formula	space group	method	result
monoclinic C₁₁H₁₅AgCl₂N₂O₆S	P2₁, No. 4	r2SCAN+rVV10	nearest neighbours (O–H) 0.97 Å; nearest neighbours (N–H) 1.01 Å; nearest neighbours (C–H) 1.08 Å; nearest neighbours (C–N) 1.34 Å; nearest neighbours (C–C) 1.38 Å; nearest neighbours (O–S) 1.45 Å
trigonal TlPbMn₂Cl₈ (thallium lead manganese chloride)	P-3, No. 147	r2SCAN+U+rVV10 shifted to the HSE06 gap	calculated onset above band gap 0.12 eV; onset of direct absorption at 10 per μm 0.83 eV; direct absorption at 589 nm 7.6 per μm; efficiency of an ideal solar cell 0.5 μm thick by direct absorption 17.9 %